First-principles data

* [Fe(C10H12N2O8)]²⁻ anion in water, distorted octahedral, quintet, ligand bound by 2 amine N and 4 carboxyl O; ligand, in any protonation state: ethylenediaminetetraacetate: ωB97M-V/SMD//B3LYP-D4 with no outer waters smallest Wiberg index between iron and a coordinated carboxyl oxygen 0.16, largest Wiberg bond index between Fe and a carboxyl O of the ligand 0.20, Fe-N(amine) bond order (Wiberg) 0.14